Computed values

Q: What does MACE-MPA-0 (machine-learned potential) give for rhombohedral ZnHfO3 in R-3?
A: The E_form is -2.76 eV atom⁻¹.

Q: What does PET-MAD-S 1.6 (machine-learned potential) give for monoclinic KScS2 in C2?
A: The E_form is -1.82 eV atom⁻¹.

Q: What does HSE06 give for RuPt4NiAl4 in Amm2?
A: The E_form is -0.75 eV atom⁻¹.

Task: estimate the BEEF-vdW result for tetragonal Ba3GeS4 in P4/mmm.
Answer: E_form -1.67 eV atom⁻¹